## α-quartz SiO2(10-10) with 7.6 vicinal silanols per nm², band of the Si-O stretch of OH bonded to Si (mixed with the motion of the slab's own bonds; the higher in wavenumber of 2 such; 5 modes per cell), 1.3 nm² cell
DFT (PBEsol) results
average length of the stretching bonds: 1.626 angstrom

## gas-phase dissociative ionization e⁻ + NiCl2(NMe3) → NiCl(NMe3) + Cl⁺ + 2 e⁻
ωB97M-V//ωB97X-D3(BJ) results
remark: not checked against measurements; an electronic state is unsure
reaction threshold energy from thermochemistry at 0 K: 16.35 eV

## reaction Mo(PhEt)2(g) + 22 CH3CH2OH(g) → Mo(s) + 22 CH3CHO(g) + 16 CH4(g), PhEt: ethylbenzene
optB88-vdW//rev-vdW-DF2 results
remark: this method missed its lab check, putting depositions too far uphill
electronic energy of reaction: 2.22 eV
free energy change of the reaction at 200 °C, 1 bar of each gas: -11.67 eV
free energy change of the reaction at 300 °C, 1 bar of each gas: -14.01 eV
free energy change of the reaction at 400 °C, 1 bar of each gas: -16.34 eV

## amorphous InGaZnO4 (a-InGaZnO4), O atom (neighbours Ga at 1.85 Å (which has 4 O), Zn at 2.01 Å (4 O), Ga at 2.09 Å (5 O), Zn at 2.21 Å (5 O); 3.75 Å from the defect) at an O vacancy (charge 0; the missing O was bonded to 2 In and 1 Zn; nearest metals In at 1.8 Å, In at 1.8 Å, Zn at 2.9 Å, Zn at 3.4 Å and Ga at 3.6 Å), 1 eV broadening, energies calibrated against the measured ZnO peak
r2SCAN with a full core hole results
remark: not checked against measurements; a learned potential made the glass
O K-edge absorption cross section at the 1st of 4 peaks: 1.09 Mb
oxygen K-edge photoabsorption cross section at peak 2 of 4: 0.89 Mb
σ_peak (O K-edge XAS, peak 3 of 4): 0.94 Mb
σ_peak (O K-edge, peak 4 of 4): 0.46 Mb

## bare (0001)-oriented α-Al2O3 surface, etch step *Al + *OH + HBr(g) → *Al-Br + H2O(g) (HBr turning OH into H2O; once the site has reacted with 1 HBr), simulation box with 1.37 nm² in-plane area
rev-vdW-DF2//r2SCAN+rVV10 results
remark: not checked against measurements; the barrier may be largely the molecule's release from another site
energy barrier from the adsorbed reactants to the transition state: 0.57 eV
energy of the transition state with respect to the infinitely separated reactants: -0.36 eV
energy barrier for the back reaction from the adsorbed product complex: 0.62 eV
overall E_a (max. rise from any state to a later one, incl. desorption): 1.44 eV

## reaction Ru(EtCp)(dmpd)* → Ru(cyclo[C(CHCH3)CHCHCHCH])(dmpd)* + H* on Ru(0001) precovered with 10.1 H per nm², 1.59 nm² cell, dmpd: 2,4-dimethylpentadienyl
RPBE//rev-vdW-DF2 results
remark: the search may have missed a lower arrangement of the layer; the reactant is unbound in this method, so this means little
transition-state energy relative to the adsorbed reactant: 1.10 eV

## amorphous In-Ga-Zn oxide (In:Ga:Zn = 5:1:6), Zn atom (neighbours O at 1.92, 1.97 and 1.98 Å; nearest metal Zn at 2.87 Å; 1.93 Å from the defect) at an O vacancy (charge +1; the missing O was bonded to 1 In and 2 Zn; nearest metals Zn at 1.9 Å, Zn at 1.9 Å, In at 2.3 Å, Zn at 2.8 Å and Zn at 3.1 Å)
r2SCAN meta-GGA results
remark: a learned potential made the glass; it may ionize in a larger cell; this form is never the stable one in HSE06
spin-up minus spin-down s-electron count in the atomic PAW sphere: 0.036 electrons
p component of the local spin magnetization in the PAW sphere: 0.036 electrons
local d spin magnetization in the PAW sphere: 0.008 electrons

## bare TiN(100), reaction Mo(C6H6)2 → C12H11Mo* + H* (by C-H scission, on the surface's metal atoms) at a full inhibitor layer of bis(dimethylamino)dimethylsilane (bound by SiMe2(NMe2)2 → SiC4H12N* + C2H6N*; 1.1 per nm²), 1.78 nm² cell, gas at 10 Pa
transition-state theory on r2SCAN+rVV10 results
remark: not checked against measurements; from a constrained structure, not a true saddle; with estimated vibrations
common logarithm of the rate coefficient for the reverse process (per second) at 250 °C: 10.8